{"formula": "(111) Pb3Sr2O8 surface", "sg": "C2/m", "xc": "r²SCAN", "specific surface energy [J m-2]": 0.85}
{"formula": "(120) SnZnCu2Te2Se2 surface", "sg": "C2", "xc": "r²SCAN+rVV10", "specific surface energy [J m-2]": 0.53}
{"formula": "(001) scheelite-type yttrium arsenate surface", "xc": "r²SCAN", "specific surface energy [J m-2]": 0.92}
{"formula": "(100) MnBaTe2 surface", "sg": "Pnma", "xc": "r²SCAN+rVV10", "specific surface energy [J m-2]": 0.49}
{"formula": "(11-20) ZnMgCaP2 surface", "sg": "P3m1", "xc": "r²SCAN+rVV10", "specific surface energy [J m-2]": 1.07}
{"formula": "BaMn2As2", "sg": "P-3m1", "case": "(10-12) surface", "xc": "r²SCAN", "specific surface energy [J m-2]": 0.70}
{"formula": "(110) zinc-blende beryllium polonide surface", "sg": "F-43m", "xc": "r²SCAN+rVV10", "specific surface energy [J m-2]": 0.48}
{"formula": "(011) PtNi3Si4 surface", "sg": "P2_1/m", "case": "no spin", "xc": "r²SCAN", "specific surface energy [J m-2]": 1.75}
{"formula": "Zn2GaO2N", "sg": "Cmc21", "case": "(190) surface", "xc": "r²SCAN", "specific surface energy [J m-2]": 1.42}
{"formula": "(20-21) V3C surface", "sg": "P6_322", "xc": "r²SCAN", "specific surface energy [J m-2]": 2.92}
{"formula": "(114) Ga4Ag4Sr3 surface", "sg": "Immm", "xc": "r²SCAN", "specific surface energy [J m-2]": 0.74}
{"formula": "(112) Ir3Ni surface", "sg": "I4/mmm", "xc": "r²SCAN+rVV10", "specific surface energy [J m-2]": 2.79}
{"formula": "rock-salt HfN", "sg": "Fm-3m", "case": "(100) surface", "xc": "r²SCAN", "specific surface energy [J m-2]": 1.67}
{"formula": "(10-12) V2MnBaLi2O8 surface", "sg": "P-3", "xc": "r²SCAN+U", "specific surface energy [J m-2]": 0.78}
{"formula": "(102) Ag3Ca5 surface", "sg": "I4/mcm", "xc": "r²SCAN", "specific surface energy [J m-2]": 0.60}
{"formula": "(011) PtK2Se2 surface", "sg": "Immm", "xc": "r²SCAN+rVV10", "specific surface energy [J m-2]": 0.36}
{"formula": "Sr2NI (strontium nitride iodide)", "sg": "R-3m", "case": "(0001)-oriented surface", "xc": "r²SCAN+rVV10", "specific surface energy [J m-2]": 0.55}
{"formula": "MoB3 (molybdenum triboride)", "sg": "R-3m", "case": "(10-11)-oriented surface", "xc": "r²SCAN", "specific surface energy [J m-2]": 2.77}
{"formula": "(011) BiCaO3 surface", "sg": "P2_1/c", "xc": "r²SCAN+rVV10", "specific surface energy [J m-2]": 0.95}
{"formula": "(01-15) Al2V5C3 surface", "sg": "R-3m", "xc": "r²SCAN", "specific surface energy [J m-2]": 2.39}
{"formula": "BaPtZn2", "sg": "Cmcm", "case": "(001) surface", "xc": "r²SCAN", "specific surface energy [J m-2]": 0.70}
{"formula": "Bi2O2S (bismuth oxysulfide)", "sg": "I4/mmm", "case": "(001)-oriented surface", "xc": "r²SCAN", "specific surface energy [J m-2]": 0.40}
{"formula": "(100) IrMnO4 surface", "sg": "I4_1md", "xc": "r²SCAN", "specific surface energy [J m-2]": 1.42}
{"formula": "(105) LiGeSbTe3 surface", "sg": "Imm2", "xc": "r²SCAN", "specific surface energy [J m-2]": 0.20}
{"formula": "MgZn4Se5", "sg": "P3m1", "case": "(10-11) surface", "xc": "r²SCAN+rVV10", "specific surface energy [J m-2]": 0.60}
{"formula": "NbBr4 (niobium tetrabromide)", "sg": "C2/m", "case": "(31-2)-oriented surface", "xc": "r²SCAN+rVV10", "specific surface energy [J m-2]": 0.23}
{"formula": "(010) Zn3CaO4 surface", "sg": "Cm", "xc": "r²SCAN", "specific surface energy [J m-2]": 0.77}
{"formula": "(10-11) Al3MoHf2 surface", "sg": "R-3m", "xc": "r²SCAN", "specific surface energy [J m-2]": 2.04}
{"formula": "Mg2CdZnSe4", "sg": "I-42m", "case": "(114) surface", "xc": "r²SCAN", "specific surface energy [J m-2]": 0.64}
{"formula": "(10-1) Ta3ScNa6Si6O24 surface", "sg": "P1", "xc": "r²SCAN", "remark": "may be polar", "specific surface energy [J m-2]": 1.44}
{"formula": "(01-18) Co8Hf3Sc surface", "sg": "R3m", "xc": "r²SCAN", "specific surface energy [J m-2]": 2.54}
{"formula": "(100) Ni16Sc6Si7 G-phase surface", "xc": "r²SCAN", "specific surface energy [J m-2]": 2.14}